DFT results

| formula | symmetry | case | theory | remark | thermoelectric power (TEP) at 600 K with doping of 1e+18 per cubic centimetre [uV/K] | thermoelectric power (TEP) at 600 K with doping of 1e+19 per cubic centimetre [uV/K] | thermoelectric power (TEP) at 600 K with doping of 1e+20 per cubic centimetre [uV/K] | thermoelectric power (TEP) at 600 K with doping of 1e+21 per cubic centimetre [uV/K] |
|---|---|---|---|---|---|---|---|---|
| cubic Sm<sub>3</sub>GaC | #221 | free carriers (electrons) | r2SCAN + spin-orbit coupling | The undoped crystal's own electrons and holes change the coefficient by 10 μV/K or more up to 10²¹ per cm³ at 300 K, up to 10²¹ at 600 K and up to 10²¹ at 900 K, and the second set's often at heavier doping and lower temperature too. Those values, of which some even have their sign reversed, hang on the overlap, and on giving electrons and holes the same relaxation time. r2SCAN can close a real gap | 29 | 28 | 19 | -55 |